Calculated properties

Task: estimate the r2SCAN+U result for lorenzenite (Ti₂Na₂Si₂O₉).
Answer: G 68 GPa and elastic modulus 169 GPa

Q: What does r2SCAN+U give for CdNi2TeO6 (space group R3)?
A: The G is 63 GPa and the elastic modulus is 169 GPa.

Task: estimate the r2SCAN+rVV10 result for La₅PS₄ (space group I4/mmm, No. 139).
Answer: G 45 GPa and elastic modulus 116 GPa

Task: estimate the r2SCAN+rVV10 result for RuRb₂ONBr₅ (space group Pnma, No. 62).
Answer: G 8 GPa and elastic modulus 20 GPa

Task: estimate the r²SCAN result for eitelite Na₂MgC₂O₆.
Answer: G 41 GPa and elastic modulus 105 GPa

Task: estimate the GGA-PBEsol result for Ti₂HfN₄ (space group Cmcm, No. 63).
Answer: G 168 GPa and elastic modulus 418 GPa

Q: What does r²SCAN give for MnFeCo2P2 (space group Pmc21)?
A: The G is 107 GPa and the elastic modulus is 273 GPa.

Task: estimate the r²SCAN result for zirconium monoboride (space group Pnma, No. 62).
Answer: G 144 GPa and elastic modulus 340 GPa